the intermediate in the aqueous cleavage of the Al-N bond of AlCl2(H2O)-NHAl(OH)2(H2O) (a cluster model of AlN) by H2O2 (keeping its O-O bond), 3 further explicit waters, etchant at 1 mol/L, a path on which the metal first binds the new group; at this point: with the bond whole and a new group other than water on the metal
functional: ωB97M-V/SMD//B3LYP-D4
Wiberg bond index (WBI) for the Al-N bond to the departing group: 0.42
net atomic charge of the aluminum centre from intrinsic atomic orbitals: 1.20 e
q_IAO(leaving N): -1.02 e

reaction intermediate for cleavage of the Al–N bond in Al(OH)F(H₂O)-NHAl(OH)₂(H₂O) (AlN cluster model) by H₃PO₄ in aqueous solution, 3 further explicit waters, etchant at 1 mol/L, a path on which the metal first binds the new group; at this point: with the bond whole and a new group other than water on the metal
functional: ωB97M-V/SMD//B3LYP-D4
Wiberg bond index (WBI) for the Al-N bond to the departing group: 0.40
net atomic charge of the aluminum centre from intrinsic atomic orbitals: 1.47 e
q_IAO(leaving N): -1.04 e